First-principles data

SrSnN2 in R-3m / r²SCAN / total magnetic moment per atom: 0.00 μB per atom
RbSrBr3 in Pnma / r2SCAN+rVV10 / total magnetic moment per atom: 0.00 μB per atom
KTlF2 in P21/m / r2SCAN+rVV10 / total magnetic moment per atom: 0.00 μB per atom
CaRhGe in P4/nmm / PBEsol / total magnetic moment per atom: 0.00 μB per atom